Simulation summary

Crystal & Space group & Case & Theory & Remark & Result \\
\hline
Ti4SnSiN2 & No. 187 & - & HSE06 & - & density of electronic states g(E) within roughly 0.4 eV on either side of the Fermi level 0.436 states/eV per atom \\
Hf2Ta2C3 & No. 2 & neutral point defect Ta(Hf), 35-atom supercell & HSE06 & - & density of electronic states g(E) within roughly 0.4 eV on either side of the Fermi level 0.237 states/eV per atom \\
SrRu2IrGa4 & R-3m & neutral Ru-on-Sr antisite, 32-atom cell & r2SCAN & - & density of electronic states g(E) within roughly 0.4 eV on either side of the Fermi level 0.586 states/eV per atom \\
BaLaPd2Sb2 & No. 164 & point defect Pb(Sb), substitution level 1/8 & HSE06 & - & density of electronic states g(E) within roughly 0.4 eV on either side of the Fermi level 0.286 states/eV per atom \\
TaIr & Pmma & W substituting for Ir (site 1 of 2), 16.7% W & r2SCAN & - & density of electronic states g(E) within roughly 0.4 eV on either side of the Fermi level 0.681 states/eV per atom \\
Zr4AlFe15Au4 & R3m & - & r2SCAN & - & density of electronic states g(E) within roughly 0.4 eV on either side of the Fermi level 0.677 states/eV per atom; spin polarization near the Fermi level -37.01 %; maximum site-projected spin moment 2.674 μB \\
Ba8Pd3Cu & R-3m & neutral Pd interstitial, 24-atom cell & HSE06 & - & density of electronic states g(E) within roughly 0.4 eV on either side of the Fermi level 0.568 states/eV per atom \\
Ti5Te8 & No. 12 & neutral point defect V(Te) (site 1 of 3), 26-atom supercell & mBEEF & - & density of electronic states g(E) within roughly 0.4 eV on either side of the Fermi level 0.821 states/eV per atom \\
Co3Pd2 & P3m1 & - & PBEsol+SOC & - & density of electronic states g(E) within roughly 0.4 eV on either side of the Fermi level 1.058 states/eV per atom; maximum site-projected spin moment 1.932 μB; max. abs. orbital moment on a single atom 0.101 μB \\
Heusler-type trimanganese silicide & - & point defect Fe(Si), substitution level 1/8 & r²SCAN+rVV10 & doubtful: the cells may be in different spin or electronic states, so their differences needn't come from the stated change & density of electronic states g(E) within roughly 0.4 eV on either side of the Fermi level 0.651 states/eV per atom; spin polarization near the Fermi level 36.23 %; total spin moment per cell 54.21 μB; maximum site-projected spin moment 3.069 μB \\
CrPd12Bi3 & No. 123 & neutral point defect V(Pd) (site 1 of 5), 32-atom supercell & PBEsol & - & density of electronic states g(E) within roughly 0.4 eV on either side of the Fermi level 0.665 states/eV per atom; spin polarization near the Fermi level 30.17 %; total spin moment per cell 7.399 μB; maximum site-projected spin moment 3.084 μB \\
Ru4Cu3O12 & Im-3 & - & PBEsol & - & density of electronic states g(E) within roughly 0.4 eV on either side of the Fermi level 0.714 states/eV per atom; Hill shear modulus 101.3 GPa; modulus of elasticity (Hill average) 268.3 GPa; C11 437.5 GPa; C12 161.5 GPa; C44 82.27 GPa \\
CrTiZrN3 & No. 107 & neutral point defect Cr(Zr), 30-atom supercell & r²SCAN+rVV10 & - & density of electronic states g(E) within roughly 0.4 eV on either side of the Fermi level 0.360 states/eV per atom; spin polarization near the Fermi level -3.40 %; total spin moment per cell 14.43 μB; maximum site-projected spin moment 2.631 μB \\
ScFeAl5 & No. 123 & neutral point defect V(Al) (11-fold site), 28-atom supercell & rSCAN & doubtful: the average over energy may be far from the value at the Fermi level itself, and can even change the other way & density of electronic states g(E) within roughly 0.4 eV on either side of the Fermi level 0.456 states/eV per atom \\
α-titanium & - & point defect Cr(Ti), substitution level 1/36 & r2SCAN & - & density of electronic states g(E) within roughly 0.4 eV on either side of the Fermi level 1.145 states/eV per atom; spin polarization near the Fermi level 3.46 %; total spin moment per cell 2.918 μB; maximum site-projected spin moment 3.379 μB \\
SnGe & P-1 & Sb substituting for Sn (site 2 of 3), 1 in 12 & r²SCAN+SOC & - & density of electronic states g(E) within roughly 0.4 eV on either side of the Fermi level 0.169 states/eV per atom \\